## Mo(CO)2(NO) adsorbed on the Mo(110) surface
optB88-vdW//rev-vdW-DF2 results
remark: the same calculation in rev-vdW-DF2 missed its lab check; some starts fell apart, so it may be short-lived
formation energy with Mo(s), CH<sub>4</sub>(g), H<sub>2</sub>O(g), NH<sub>3</sub>(g) and H<sub>2</sub>(g) as reference species: 2.14 eV

## amorphous SiO<sub>2</sub> bearing 4.1 OH groups per square nanometer, C atom (in a molecule with no bond to the surface; bonded to 3 H and C; 0.7 Å below the adsorbate-free surface's top heavy atom; one of 2 alike) of intact adsorbed (3-aminopropyl)triethoxysilane, coverage 0.69 per nm²
r2SCAN+rVV10 results
remark: one small patch, and a learned potential made the glass; the surface is metastable, as it has a lower form
bond length d(C-H): 1.09 Å
C-C bond distance: 1.51 Å